Compound  Symmetry  Case  Functional  Remark  Result
BaNi2Ge  P63/mmc  (10-10) surface, 3.6 Å film  r²SCAN  -  work function 3.40 eV
Au3Pd12Mn  P4/mmm, No. 123  neutral Au-site vacancy (site 2 of 2), 32-atom cell  r2SCAN+rVV10  doubtful  net spin moment of the cell 12.94 μB